amorphous In-Zn-O with In:Zn = 2:1, In atom (bonded to 6 O; 3.68 Å from the defect) at an O vacancy (charge 0; the missing O was bonded to 3 In; nearest metals In at 1.6 Å, In at 2.0 Å, In at 2.4 Å, Zn at 3.1 Å and In at 3.5 Å); HSE06 on r2SCAN geometries (remark: such values missed their lab check, which had only other elements; a learned potential made the glass); quadrupole coupling C_Q of ¹¹⁵In -98 MHz